Computed values

| formula | case | theory | remark | work function shift ΔΦ on coating [eV] |
|---|---|---|---|---|
| adsorbate-free Ta(110) surface | ordered monolayer of the phosphonic acid C12H11O3P (R-PO(OH)2 → RPO3H* + ½ H2, R = biphenyl-4-yl), molecules packed at 5.21 per nm², 2 to a cell | rev-vdW-DF2 | this kind of calculation missed its lab check; such changes were mostly too negative; a proton has passed between the heads, so the equation gives their average form | -2.77 |